DFT results

Ag3Co3Al (R3m) / EAM (force field) / bulk modulus B_0: 137 GPa
In2GaTeSe2 (Cm), -2% uniaxial strain along [100] / r2SCAN+D3(BJ) / volume per atom: 30 Å³/atom
titanium monosulfide (P-6m2) / HSE12 / DOS near E_F (about ±0.2 eV): 0.083 states/eV per atom
In4P2BiSb (Pmm2) / DFT-r2SCAN / E_form: -0.2 eV/atom
Sc4PAsBi2 (P2/m), -1% biaxial strain in the (010) plane / DFT-r2SCAN / volume per atom: 23 Å³/atom
PtPdSb4 (P4/mmm) / DFT-PBEsol / E_form: -0.3 eV/atom
Ti2SnN (P63/mmc), +1% biaxial strain in the (0001) plane / DFT-r2SCAN / lattice parameter a: 3.189 Å / cell length c: 13.34 Å / ρ_calc: 6.457 g/cm³ / mean nearest-neighbor separation: 2.322 Å / distance from nitrogen to the closest atom in its first coordination shell: 2.115 Å / longest N–X distance (X = first-shell neighbor): 2.115 Å
C2GeSi (R3m), -1% biaxial strain in the (0001) plane / r2SCAN+rVV10 / DOS near E_F (about ±0.2 eV): 0.205 states/eV per atom / E_strained − E_unstrained: 3.279 meV atom⁻¹ / average of the two in-plane principal stresses (tension taken as positive): -4.400 GPa
C12H20CoN2O12 (C2/m), at 2 GPa / rVV10 / net magnetic moment μ: 0.1 μB/atom
Cu2SnSiP4 (I-4) / DFT-PBEsol / DOS near E_F (about ±0.2 eV): 0.484 states/eV per atom
Ru2ZnGa (I4/mmm) / DFT-PBEsol / DOS near E_F (about ±0.4 eV): 0.937 states/eV per atom / ω_max(Γ) of the simulation cell: 236.3 1/cm
Ca2Ni3PdGe2P2 (C2) / DFT-r2SCAN / calculated VBM–CBM gap: 0.0 eV
Sn3Pb5O8 (Cm) / MACE-MPA-0 (machine-learned potential) / lowest zone-centre optic mode frequency (negative when imaginary): -80.34 1/cm
zinc sulfide (P63mc), +2.25% uniaxial strain along [1-100], other dimensions held / Stillinger-Weber (force field) / E_strained − E_unstrained: 3.110 meV atom⁻¹ / axial stress under uniaxial loading (tensile positive): 2.221 GPa
B2 CoFe, +3% biaxial strain in the (110) plane / DFT-r2SCAN / net magnetic moment μ: 2.4 μB/atom [experiment: unstrained CoFe (CuZn type, Pm-3m): saturation moment per atom = 2.35 μB (0 K, ordered state)]
BaAgSi6 (P4/mmm) / DFT-PBEsol / DOS near E_F (about ±0.2 eV): 0.336 states/eV per atom
Cs4HClBr2 (P2/m) / PET-OMAD-S (machine-learned potential) / volume per atom: 42 Å³/atom
monoclinic Nb6C5 (C2/m) / DFT-HSE06 / DOS near E_F (about ±0.4 eV): 0.290 states/eV per atom
AgY3As2Te2 (P-4m2) / optPBE-vdW / calculated VBM–CBM gap: 1.0 eV
MgCuHfO4 (Imma) / MACE-MPA-0 (machine-learned potential) / bulk modulus B_0: 129 GPa
CrIrPd6 (P4/mmm) / AM05 (remark: doubtful) / net magnetic moment μ: 0.2 μB/atom
NaSnF2Br (P21/m) / r2SCANh / calculated direct band gap: 4.275 eV
Rb4AuH3 (Fmmm) / SevenNet-0 (machine-learned potential) / bulk modulus B_0: 9 GPa
Y5Rh2O12 (C2/m), at 16 GPa / DFT-r2SCAN / lattice parameter a: 11.99 Å / b: 5.712 Å / cell length c: 6.998 Å / ρ_calc: 6.113 g/cm³ / mean nearest-neighbor separation: 2.068 Å / distance from yttrium to the closest atom in its first coordination shell: 2.204 Å